Calculated properties

With rev-vdW-DF2, we obtain for Pb substituting for Al (next to 8 Al and 6 Mo) in Mo4Al3 [I4/mmm] (1 in 15) a density of states N(E) averaged over approximately E_F ± 0.4 eV of 0.531 states/eV per atom. Calculations on a sheet of Pt1 Se6 Ta2 [C2/m] (2 monolayers) with mBEEF yield a density of states N(E) averaged over approximately E_F ± 0.2 eV of 0.146 states/eV per atom. Calculations on Br on the Te site (site 1 of 2) in Pt1 S2 Te3 Y6 [C2/m] (sublattice concentration 1/12) with GGA-PBEsol yield a density of states N(E) averaged over approximately E_F ± 0.4 eV of 0.489 states/eV per atom. With HSE06 hybrid DFT, we obtain for the (100) Mg2 N2 Zn1 surface [C2/m] (4.6 Å thin film) a CBM depth below vacuum of 3.89 eV. With HSE06 hybrid DFT, we obtain for In on the Si site in Hf1 Pd1 Si1 [Pnma] (sublattice concentration 1/8) (remark: doubtful: it includes the strain energy of another functional's geometry) an energy of substitution of 2.30 eV. Calculations on Ni on the Ir site in A15 Nb3Ir (sublattice concentration 1/8) with r2SCAN meta-GGA yield a lattice constant a of 5.141 angstrom, an average bond length at the dopant site (12 nearest neighbors) of 2.864 angstrom and an atomic volume change ΔΩ/Ω_0 of -0.491 %. Calculations on Ir1 O6 Po1 Rb1 [P312] with GGA-PBEsol yield a K_0 of 44 GPa. With HSE06 hybrid DFT, we obtain for the (100) Ge1 In2 S1 Te2 surface [I4mm] (8.4 Å thin film) a theoretical direct band gap of 0.769 eV. Calculations on Mo15 Sr1 [R-3m] (large pair separation) with GGA-PBEsol yield a density of states N(E) averaged over approximately E_F ± 0.4 eV of 0.655 states/eV per atom. With r2SCAN+D3(BJ), we obtain for the (010) Al1 B1 In1 Sb3 surface [Imm2] (4.2 Å thin film) a CBM depth below vacuum of 3.89 eV. With HSEsol, we obtain for Heusler Co2MnGa [Fm-3m] a density of states N(E) averaged over approximately E_F ± 0.4 eV of 0.590 states/eV per atom, a spin polarisation in the vicinity of the Fermi level of -49.56 % and a maximum atom-resolved spin moment of 3.571 μB. In the lab, it shows an ordered moment of 3 μB (L21, for Mn). Calculations on B6 Hf2 Nb1 [P6/mmm] with r2SCAN meta-GGA yield a density of states N(E) averaged over approximately E_F ± 0.4 eV of 0.207 states/eV per atom, a Hill shear modulus of 233.3 GPa, a Hill Young's modulus E_H of 544.6 GPa, an elastic stiffness constant C11 of 612.1 GPa, an elastic stiffness constant C12 of 84.05 GPa and an elastic stiffness constant C13 of 158.2 GPa. With r2SCAN meta-GGA, we obtain for the (100) Bi1 Ca1 Mg1 surface [I4/mmm] (6.8 Å thin film) a work function of 3.60 eV. Calculations on Ba on the La site in La1 O6 Sr2 Ta1 [P21/c] (sublattice concentration 1/4) with r2SCAN meta-GGA yield a lattice constant a of 5.881 angstrom, a b-axis length of 6.134 angstrom, a lattice constant c of 10.32 angstrom, an average bond length at the dopant site (6 nearest neighbors) of 2.576 angstrom and an atomic volume change ΔΩ/Ω_0 of 1.454 %. Calculations on CsRbMgFeH6 [P3m1] with DFT-LDA yield a K_0 of 25 GPa. With GGA-PBEsol, we obtain for Mg3 Pd4 Y1 [P4/mmm] a density of states N(E) averaged over approximately E_F ± 0.4 eV of 0.389 states/eV per atom. Calculations on the (100) La1 Mg1 Rh1 Si2 surface [I-4m2] (4.1 Å thin film) with vdW-DF-cx (remark: doubtful: it includes the strain energy of another functional's geometry) yield a γ_surf of 1.55 J/m2. With r2SCAN meta-GGA, we obtain for the (10-10) Ag6 Ba1 Sr2 surface [P6/mmm] (7.1 Å thin film) a ⟨d_NN⟩ of 2.963 angstrom, a film thickness measured between the outermost atomic centers of 4.819 angstrom and a min. internuclear distance of 2.736 angstrom. With GGA-PBEsol, we obtain for Sc1 Se2 Y1 [P4/mmm] a density of states N(E) averaged over approximately E_F ± 0.4 eV of 0.590 states/eV per atom. With HSE06 hybrid DFT, we obtain for Y substituting for Pt (site 2 of 3) in Pt3Al [P4/mbm] (1 in 24) a density of states N(E) averaged over approximately E_F ± 0.4 eV of 0.345 states/eV per atom. Calculations on strontium thiogallate [I422] with GGA-PBEsol yield a median optical excitation energy of 6.014 eV. Calculations on N on the O site in Cl1 H2 Li1 O1 [Pmma] (sublattice concentration 1/8) with BLYP yield a net spin magnetic moment per cell of 1 μB and a maximum atom-resolved spin moment of 0.588 μB. Calculations on ordered InP0.5As0.5 [Pmc21] with HSE06 hybrid DFT yield a theoretical E_gap of 0.97 eV. With HSE06 hybrid DFT, we obtain for Mg3La3PdAu2 [P-62m] a theoretical E_gap of 0.00 eV. Calculations on the (100) Ga2 Mo2 Ti1 surface [P4/mbm] (13.3 Å thin film) with HSE06 hybrid DFT yield a density of states N(E) averaged over approximately E_F ± 0.2 eV of 0.472 states/eV per atom. Calculations on Hf4 S5 Se5 Zr1 [P3m1] with r2SCAN+D3(BJ) yield a lattice constant a of 3.697 angstrom and a lattice constant c of 30.21 angstrom. Calculations on In4 Lu1 Ni2 Y1 [Amm2] with r2SCAN meta-GGA yield a density of states N(E) averaged over approximately E_F ± 0.4 eV of 0.415 states/eV per atom, a Hill shear modulus of 46.45 GPa, a Hill Young's modulus E_H of 119.2 GPa, an energy of mixing ΔE_mix (reference states: YNiIn2 and LuNiIn2, both in space group Cmcm) of 0.730 meV/atom, a Poisson's ratio (Voigt–Reuss–Hill average) of 0.283 and a longitudinal wave velocity of the polycrystalline aggregate of 4.217 km/s. Calculations on the (11-20) Ge1 Se1 Sn1 Te1 surface [R3m] (4.2 Å thin film) with r2SCAN meta-GGA yield a VBM depth below vacuum of 4.94 eV. With PET-OMAD-S (machine-learned potential), we obtain for Cd1 Mg2 S4 Zn1 [C2] a volume per atom of 22.2 Å³ per atom. Calculations on the (10-11) lanthanum yttrium oxide surface [P6/mmm] (8.1 Å thin film) with r2SCAN meta-GGA yield a VBM depth below vacuum of 4.13 eV. Calculations on the (100) surface of Ru2CoAl3 [P4/nmm] (4.1 Å film) with PBEsol+SOC yield a net magnetization of 0.28 μB/atom. With r2SCAN+D3(BJ), we obtain for a neutral Y interstitial in Y4AsSe3 [Pm-3m] (32-atom cell, from the pure elements) a defect formation enthalpy ΔH_f of 6.21 eV.